compound, symmetry, method, E_form [eV/atom], observed
monoclinic Ca2MnGeO6, P21/c, r2SCAN+U, -2.6, -
tetragonal GdYSc4Al4, P-4n2, r2SCAN meta-GGA, -0.4, -
hexagonal HfZrNi6, P63/mmc, DFT (PBEsol), -0.5, -
La2Cu2Cd, P4/mbm, r2SCAN meta-GGA, -0.3, -
Ti2N2ICl, P21/m, r2SCAN meta-GGA, -1.6, -
monoclinic CsFeMoBr6, C2, r2SCAN+U, -1.0, -
Ag2S, Cmcm, r2SCAN meta-GGA, -0.1, "Ag2S (α, orthorhombic, P21/c): formation enthalpy = -32.6 kJ/mol (298 K)"
rhombohedral GeTe, R-3m, r2SCAN+D4, -0.1, GeTe (R3m): formation enthalpy = -33.5 kJ/mol
hexagonal Ba3PtS5, P63/mcm, r2SCAN+rVV10, -1.6, -
cubic Cs3PO3S, P213, r2SCAN meta-GGA, -2.1, -
huntite-type YFe3(BO3)4, R32, r2SCAN+U, -2.5, -
Sr2CuO2Br, R-3m, r2SCAN+rVV10, -2.3, -